At the PBEsol level, YPd6Sb (yttrium palladium antimonide) [P4/mmm] (+2.4% uniaxial strain along [001]) shows a N(E) within ~0.2 eV of EF of 0.369 states/eV per atom, an E_strain of 3.889 meV atom⁻¹ and an applied uniaxial stress (σ > 0 for tension) of 3.228 GPa. According to PBEsol, TiZnSn intermetallic [P6_3/mmc] has a net magnetization of 0.2 μB per atom. At the PBEsol level, Ti6Ge2Pt [P-62m] shows a N(E) within ~0.2 eV of EF of 0.936 states/eV per atom, a Hill shear modulus of 68.06 GPa, a VRH Young's modulus of 177.0 GPa, a stiffness matrix element C11 of 246.6 GPa, a stiffness matrix element C12 of 101.8 GPa and a stiffness matrix element C13 of 119.6 GPa. At the HSE06 level, CsGeBiI6 [P312] shows a lattice parameter a of 7.843 Å, a lattice constant c of 8.773 Å, a crystallographic density Dx of 4.179 g/cm³ and an average nearest-neighbor distance of 3.124 Å. According to LAK, LiLuNiSn intermetallic [F-43m] has a reciprocal of the direction-averaged inverse hole effective mass of 0.247 m_0. At the CHGNet 0.3.0+D3(BJ) (machine-learned potential) level, C2H4N4 [P21/c] (at 0.5 GPa) (remark: without LO-TO splitting) shows a highest optical phonon frequency at Γ of 3069 1/cm. At the HSE06+D3(BJ) level, Sb3Ga3N5As [P3m1] (-0.5% biaxial strain in the (0001) plane) shows a N(E) within ~0.4 eV of EF of 0.150 states/eV per atom. According to PBEsol, CsO2Cl [Cmcm] (-3% biaxial strain in the (100) plane) has an atomic volume of 22 Å³/atom. According to PBEsol+SOC, Cs2NiF4 (cesium nickel fluoride) [I4/mmm] has a theoretical Eg of 1.2 eV. According to PBEsol, PbCaFeN2 (lead calcium iron nitride) [C2/m] has a net magnetization of 0.3 μB per atom. According to LDA, AuInGeSe4 [I-4] (remark: doubtful: it includes the strain energy of another functional's geometry) has a formation energy from the elements of -0.3 eV per atom. According to CHGNet 0.3.0 (machine-learned potential), LiCd2GaS4 (lithium cadmium gallium sulfide) [I-4] (+4.5% biaxial strain in the (001) plane) has an atomic volume of 24 Å³/atom. At the r2SCAN level, Y5CoHg4 intermetallic [P4/mmm] (at 0.5 GPa) shows a lattice parameter a of 3.613 Å, a lattice constant c of 18.50 Å, a crystallographic density Dx of 8.979 g/cm³, an average nearest-neighbor distance of 3.136 Å, a d_min(Hg–first shell) of 3.173 Å and a distance from mercury to the furthest atom in its first coordination sphere of 3.830 Å. According to PBEsol, Mo7Co intermetallic [R-3m] (remark: not the ground state) has a wavenumber of the lowest-lying optical phonon at the Brillouin zone centre (negative if imaginary) of 126.6 1/cm. At the PBEsol level, Ca2YO3 [P-3m1] shows an atomic volume of 13 Å³/atom. At the PET-OMAD-S (machine-learned potential) level, In4AlN3P2 [Cm] shows a wavenumber of the lowest-lying optical phonon at the Brillouin zone centre (negative if imaginary) of 53.66 1/cm. At the MN15-L level, ordered LiTaSe0.5Te1.5 [P3m1] (remark: doubtful) shows a reciprocal of the direction-averaged inverse hole effective mass of 0.421 m_0. According to OFR2, YGeTaO6 [P4_2nm] has an electron band mass of 1.16 m_0. According to HSE06, ordered MgAs0.5P3.5 [P1] (-1% uniaxial strain along [001]) has a distance from magnesium to the furthest atom in its first coordination sphere of 2.929 Å and a mean lateral strain ε_lat of 0.259 %. According to MACE-MPA-0 (machine-learned potential), Sr4PdCu3 intermetallic [Pmm2] (remark: without LO-TO splitting) has a highest optical phonon frequency at Γ of 150 1/cm. At the PBEsol level, Co3Bi intermetallic [I4/mmm] shows a vL (polycrystal) of 4.579 km s⁻¹, a transverse sound velocity vt of the polycrystalline aggregate of 2.231 km s⁻¹ and an elastic-constant Debye temperature TD of 316.8 K. At the PBEsol+SOC level, Co2PdGeSi2 [P4/mmm] shows a net magnetization of 0.2 μB per atom. According to PBEsol, MgPtGa [P-6m2] has a R(589 nm) of 56.80 %, an index of refraction n for 589 nm light of 3.516, an optical constant k at λ = 589 nm of 3.487 and an optical constant k at λ = 193 nm of 1.924. At the SevenNet-0 (machine-learned potential) level, Co3PdGe4 (cobalt palladium germanide) [C2/m] shows a B0 of 147 GPa.